Calculated properties

| Crystal | Case | Method | Remark | net growth per cycle of molybdenum at a deposition temperature of 100 °C [atoms/nm²] | net growth per cycle of silicon at a deposition temperature of 100 °C [atoms/nm²] | net growth per cycle of molybdenum at a deposition temperature of 200 °C [atoms/nm²] | net growth per cycle of silicon at a deposition temperature of 200 °C [atoms/nm²] | net growth per cycle of molybdenum at a deposition temperature of 300 °C [atoms/nm²] | net growth per cycle of silicon at a deposition temperature of 300 °C [atoms/nm²] |
|---|---|---|---|---|---|---|---|---|---|
| thermal atomic layer deposition of MoSi₂ on the Si-terminated (101̄1) surface of hexagonal MoSi₂ using MoO₂Br₂ followed by SiH₂I₂ | doses: 10 Pa for 2 s then 100 Pa for 10 s, with 5 s purges | a mean-field microkinetic model on r2SCAN+rVV10//rev-vdW-DF2 (worse than guessing on published processes) | this model missed its lab check; some by-products' volatility is assumed; saturation is unsure, as dense layers rebuild the surface; no growth of MoSi2, with solid SiO2 favoured; that may be false, as this functional puts deposition too far uphill | 0.00 | 0.00 | 0.00 | 0.013 | 0.00 | 0.00 |